First-principles data

K3Ag3BiP [R3m] by HSE06 (remark: doubtful: it includes the strain energy of another functional's geometry) => ΔE_mix vs. R3̄m K₃Ag₃Bi₂ and R3̄m K₃Ag₃P₂ 15.09 meV/atom